Computed values

| Formula | Space group | System | Method | Remark | Distance between Pd and its nearest neighbor F in the +2 charge state [Å] | Palladium displacement from the lattice site in the +2 charge state [Å] | Distance between Pd and its nearest neighbor F in the +1 charge state [Å] | Palladium displacement from the lattice site in the +1 charge state [Å] | Distance between Pd and its nearest neighbor F in the 0 charge state [Å] | Palladium displacement from the lattice site in the 0 charge state [Å] |
|---|---|---|---|---|---|---|---|---|---|---|
| cubic calcium difluoride | Fm-3m, No. 225 | substitutional Pd on the Ca site (Pd_Ca) | DFT-HSE06 | this charge state isn't settled | 1.91 | 0.00 | 1.98 | 0.01 | 1.96 | 1.13 |